First-principles data

Q: What does r2SCAN+rVV10 give for the reaction Hf-O + H2O → Hf-OH + H-O of one molecule with one Hf-O bond in HfO2 in the amorphous state (at one 2.08 Å bond picked for a low transition state, with the attacked Hf bonded to 6 O, and the leaving O to 3 Hf at angles of 106° and 147° to the bond) (remark: barely checked against measurements; a learned potential made the glass; other bonds change too; probably about 0.2 eV too low, to judge by coupled cluster on molecules; the search is unsure in glasses with a metal; the attacked bond doesn't fully break)?
A: The energy of the transition state with respect to the separated reactants (free molecule and glass) is -0.77 eV and the transition-state energy above the molecule's lowest state beside the bond is 0.56 eV.

Task: estimate the CCSD(T)//PBE0-D3(BJ) result for the gas-phase reaction HfF4(PH3) → HfF4 + PH3 (remark: not checked against measurements).
Answer: bond dissociation energy at 298 K (as an enthalpy) 39.2 kJ/mol